Calculated properties

Within ωB97M-V//r²SCAN+rVV10, the reaction O-H* + Hf(MeCp)2Me(OMe) → O-Hf(MeCp)2(OMe)* + CH4 (Hf(MeCp)2Me(OMe) = methoxo(methyl)bis(methylcyclopentadienyl)hafnium) at a full inhibitor layer of trimethoxy(propyl)silane (bound by Si(nPr)(OMe)3 + H* → SiC5H13O2* + CH4O; 2.8 per nm²), less one molecule per cell, on amorphous SiO2 with 4.1 OH per nm² (1.45 nm² cell) (remark: not checked against measurements; an unconfirmed saddle; one patch of a glass that a learned potential made; the slab has a lower form) is found to have a ΔE‡ relative to the separated reactants of 0.15 eV, an E_TS − E_IS, with the adsorbed state as initial state (IS) of 1.17 eV and a shift of the transition-state energy by the inhibitor, inhibited less uninhibited surface, each at its best site of 0.76 eV.
The etch step COF2(g) → COF (on 1 Ga and 1 O) + F (on 2 Zn) (COF2 breaking its C-F bond) on bare amorphous InGaZnO4 (1.16 nm² cell) was studied in r²SCAN+rVV10 (remark: one patch of a glass that a learned potential made; the saddle covers only a later part of the step; charges from the smooth valence density), where its Bader effective charge of the reacting In atom at the reaction's saddle point equals 1.85 e, its Bader effective charge of the reacting O atom at the reaction's saddle point equals -1.24 e, its Bader effective charge of the reacting C atom at the reaction's saddle point equals 2.38 e and its Bader effective charge of the reacting F atom at the reaction's saddle point equals -0.66 e.